Calculated properties

CsCrP (P2_1/m, No. 11) was studied in r2SCAN+rVV10, where its net magnetization equals 0.31 μ_B/atom.
LuFeAl2 (Cmcm, No. 63) was studied in r2SCAN, where its net magnetization equals 0.52 μ_B/atom.
Within r2SCAN, PuCoAl (P-62m, No. 189) is found to have a net magnetization of 1.47 μ_B/atom.
Na4BaO3 (Imm2, No. 44) was studied in r2SCAN, where its net magnetization equals 0.00 μ_B/atom.
HfNbBe2B2 (P6_3/mmc, No. 194) was studied in r2SCAN, where its net magnetization equals 0.00 μ_B/atom.
NaScCrF6 (Pc, No. 7) was studied in r2SCAN+U (remark: the magnetic order is undecided), where its net magnetization equals 0.44 μ_B/atom.
Within r2SCAN+rVV10, KSmS2 (R-3m, No. 166) (remark: 4f moments left out) is found to have a net magnetization of 0.00 μ_B/atom.
LuAlO3 (Pnma) was studied in HSE06, where its net magnetization equals 0.00 μ_B/atom.